Simulation summary

[HSE06-D3(BJ)//r²SCAN+rVV10] Si(100)-(2×1), with one H on each dimer atom, etch step (*Si)2(*SiH)SiH + HBr(g) → (*Si)(*SiH)SiHBr + *SiH (HBr breaking the Si-Si back bond), 1.18 nm² cell (remark: not checked against measurements): adsorption energy E_ads prior to reaction, with negative values for exothermic adsorption = -0.25 eV, energy of the product relative to the separated reactants = -0.29 eV